compound, space group, method, remark, result
Ti2InN, R3m, LDA, doubtful: it includes the strain energy of another functional's geometry, E_f -1.33 eV per atom
CdZn4Te5, Imm2, Stillinger-Weber (force field), -, K0 51 GPa